| Crystal | System | Functional | Remark | Result |
|---|---|---|---|---|
| wurtzite Al0.67Sc0.33N(0001) film sandwiched between Ti-terminated TiN(111) electrodes under short-circuit conditions | 8 cation planes thick, ordered alloy with zigzag chains of the rarer cation, rock-salt TiN strained to fit the film, abrupt single-domain model, with Pt in place of the metal of the electrode's first plane at its top interface, at the bottom electrode | TASK on r2SCAN+rVV10 geometries | the same calculation in r2SCAN+rVV10 missed its lab check; the electrode is strained by up to 5.6%; an electrode reconstructed; includes any change in the interface's bonding | n-type SBH difference between polarization states (away from minus toward the electrode) -1.16 eV |
| amorphous indium-gallium oxide (2:1 In:Ga) | O atom (of those within 4 Å) whose 1s level changes most at an O vacancy (charge 0) | LAK ΔSCF on r2SCAN geometries | not checked against measurements; a learned potential made the glass; some sites may ionize in a larger cell; some sites aren't minima in HSE06; some sites include a lasting rearrangement of the glass | O 1s ⟨ΔE_b⟩ over 29 sites (zero at the mean O binding energy of the film without defects) 0.02 eV; O 1s core-level binding energy shift relative to the O average in the defect-free film (minimum over 29 sites) -0.66 eV; E_b(O 1s, highest of 29 sites) − E_b(O 1s, defect-free film mean) 0.87 eV; 1σ scatter in ΔE_B(O 1s) over 29 sites 0.42 eV; O 1s core-level binding energy shift relative to the O average in the defect-free film, averaged over the 4 sites bonded to 2 In and 1 Ga -0.41 eV; O 1s core-level binding energy shift relative to the O average in the defect-free film, averaged over the 6 sites bonded to 2 In and 2 Ga 0.13 eV |
| H/Si(110) at a coverage of one H on every top-layer Si atom | etch step (*Si)(*SiH)2SiBr + H2O(g) → (*Si)(*SiH)SiBr(OH) + *SiH2 (H2O breaking the Si-Si chain bond), cell area 1.25 nm² | r2SCAN+rVV10 | - | Si-O distance at the transition state (a bond that the reaction forms) 1.80 Å; Si-H distance at the transition state (a bond that the reaction forms) 1.67 Å; scissile O–H bond length in the transition structure 1.42 Å; TS bond distance of the Si–Si bond cleaved in the reaction 2.63 Å; lower bound on the wavenumber of the unstable (imaginary) mode at the TS 863 cm^-1 |
| amorphous indium-zinc oxide (2:1 In:Zn) | In atom (bonded to 5 O; 3.26 Å from the defect) at an O vacancy (charge +2; the missing O was bonded to 1 In and 3 Zn; nearest metals Zn at 1.8 Å, Zn at 2.0 Å, In at 2.7 Å, Zn at 2.7 Å and In at 3.3 Å) | r²SCAN | not checked against measurements; a learned potential made the glass; without the cell's charged background, about 0.2 eV higher per unit of positive charge; with the core hole its sign may differ | ΔE_B(In 1s, initial state) with respect to the pristine-film In average -0.10 eV; initial-state In 1s core-level binding energy shift relative to the same atom in the defect-free structure 0.00 eV |